First-principles data

reaction chain-C6* → 2 CCC* on Si-terminated tetragonal WSi2(112), chain-C6: a chain of bare carbon atoms by r2SCAN+rVV10//rev-vdW-DF2 (remark: the same calculation in rev-vdW-DF2 missed its lab check) → activation barrier from the adsorbed reactant 2.71 eV